DFT results

HSE06+D3(BJ) predicts that neutral antisite tantalum on the hafnium sublattice (next to 2 Se and 4 Te) in monoclinic Hf2TaSe3Te3 (space group #8) (27-atom cell) has a density of states within about 0.4 eV of the Fermi level of 0.283 states/eV per atom. HSE06 gives substitutional germanium on the bismuth site in tetragonal Au5CuBi (space group #123) (1 in 4) a density of states within about 0.4 eV of the Fermi level of 0.289 states/eV per atom.